Simulation summary

| compound | space group | case | theory | remark | result |
|---|---|---|---|---|---|
| a single Co adatom at a B step (with a triangular microfacet) of Ag(111) | - | - | GGA-PBEsol | - | energy change for attachment to the step from the lower terrace, relative to the terrace site -0.729 eV |
| wurtzite aluminum nitride | P6₃mc, hexagonal | C substitutional on Al, charge 0, Cs symmetry, local vibrational mode: the 2nd highest of 3 | RPBE at r2SCAN's lattice | - | harmonic frequency ω 973 cm-1 |
| O interstitial near the Si(110) interface with SiO₂ | - | 5.7 Å into the amorphous SiO2 from interface 2, bonded to 1 H + 1 O at charge 0, bonded to 1 H + 1 Si at charge -2, Fermi level at the VBM of Si, against O2 molecules | HSE | one site in one model; not converged with the cell's size; not checked against measurements | formation energy for a defect charge of -2 2.70 eV |
| OSG (SiCOH) with a Si-CH₂-Si to Si-O-Si ratio of 1:3 (Si₃₂C₁₆O₄₈H₃₂ cell) | - | reaction Si-C + HBr → Si-Br + H-C of one molecule with one Si-C bond, at one 1.85 Å bond picked as typical, with the attacked Si bonded to 2 O and 2 C, and the leaving C to 2 H and 2 Si at angles of 109°, 109° and 110° to the bond, with the molecule beside it, before it reacts | r2SCAN+rVV10 | the glass is a bond-switching model | Si–C distance (attacked atom to leaving atom) 1.85 angstrom; distance between the attacked Si and the Br of the molecule 3.68 angstrom; Br(molecule)–H(transferred) distance 1.43 angstrom; d(C_leaving–H_transferred) 2.66 angstrom |
| step H₂O* + Cl* → HCl* + OH* on Mo(321) with a preadsorbed Cl coverage of 7.2 nm⁻² | - | 1.11 nm² cell | rev-vdW-DF2 | this method missed its lab check on clean surfaces' barriers; it binds differently on the clean surface | transition-state destabilization relative to the clean surface, both energies referenced to the gas (positive = less stable) 0.70 eV |
| unsupported 6-cation-layer slab model of the rutile (P42/mnm) GeO₂ (110) surface | - | 2×1 cell, bare, doped with 2 Y for Ge and 1 O vacancy per 36 Å² cell, dopants in the second cation layer | r2SCAN+rVV10 | this method missed its lab check | Y seg. energy vs. mid-slab position (favourable when negative) -0.163 eV per Y |
| In-Ga-Zn oxide (amorphous, 2:3:1 metal atomic ratio) | - | Ga atom (neighbours O at 1.81, 1.83, 1.83 and 1.84 Å; nearest metal In at 2.94 Å; 3.94 Å from the defect) at an O vacancy (charge +2; the missing O was bonded to 1 In and 2 Ga; nearest metals Ga at 2.2 Å, In at 2.2 Å, Ga at 2.8 Å, Zn at 3.0 Å and In at 3.1 Å) | r²SCAN | such values missed their lab check; a learned potential made the glass | nuclear quadrupole coupling constant C_Q of ⁷¹Ga -15.2 MHz; electric-field-gradient (EFG) asymmetry η 0.53 |
| heavily doped Ge (Fd-3m) with Be substituting for 0.781% of the host atoms (3.4×10²⁰ cm⁻³) | - | periodic array of neutral dopants, at the undoped r2SCAN lattice, no spin-orbit coupling, conduction band edge taken at L | TASK on r2SCAN geometries | the same calculation in HSE06 missed its lab check | Burstein–Moss shift ΔE_BM (undoped host, rigid bands, same hole concentration) 0.671 eV; m_opt (pristine host, rigid-band model, equal hole density) 0.267 m0; bare plasma energy for the same number of holes in the rigid bands of the undoped host 1.88 eV |
| bulk crystalline HfF₄ | C2/c | etch reaction HfF4(s) + 4 H2O(g) → Hf(OH)4(g) + 4 HF(g) | rev-vdW-DF2//r2SCAN+rVV10 | only r2SCAN+rVV10 has a lab check's verdict | overall reaction energy per atom removed 4.17 eV |
| gaseous GaMe2(SH) | - | name: dimethyl(sulfanyl)gallium | binary-encounter-Bethe (BEB) theory on G0W0 levels//ωB97X-D3(BJ) | not checked against measurements | incident electron energy at maximum ionization cross section 68 eV |
| Mg-doped polar orthorhombic Hf₀.₂₅Zr₀.₇₅O₂ (Pca2₁) with Mg on 3.12% of cation sites and charge-compensating vacancies on 1.56% of O sites | - | stress-free, one quasi-random Zr24Hf7MgO63 cell, uniform polarization reversal with the polar and spacer layers swapping roles | HSE06 on r2SCAN+rVV10 geometries | not checked against measurements | switching barrier E_b 45.7 meV per formula unit |
| NH₂/NH-terminated β-Si₃N₄(0001) (6.0 NH₂ nm⁻², 6.0 NH nm⁻²) | - | band of the antisymmetric N-H stretch of weakly hydrogen-bonded NH2 bonded to Hf and Si (the higher in wavenumber of 2 such; one mode per cell) at the reacting site after the step N-H* + N-HfCl3* → (N)2HfCl2* + HCl (earlier: HfCl4 binds at N-H and loses Cl as HCl), 1.5 nm² cell | GGA-PBEsol | another conformer than in r2SCAN+rVV10; the product may have lower forms | average length of the stretching bonds 1.025 angstrom |